Simulation summary

1. otherwise H-terminated 4H-SiC(11-20), reaction C2H4(g) → C2H4* (addition to dangling bonds; one C atom bonds to each site) at two top atoms that surface each other across a trough (bare Si and bare C), 1.07 nm² cell: r2SCAN+rVV10 C-Si bond length of the newly formed bond in the product 1.90 Å, new C-C bond length in the product 1.58 Å
2. otherwise H-passivated Si(110) surface, reaction C2H2(g) → C2H2* (addition to dangling bonds; one C atom bonds to each site) at two top atoms that surface each other across a trough (bare Si and bare Si), 1.25 nm² cell: r2SCAN+rVV10 length of the shorter of the two newly formed C–Si bonds in the product 1.89 Å, newly formed C-Si bond length in the product (longer of two) 1.89 Å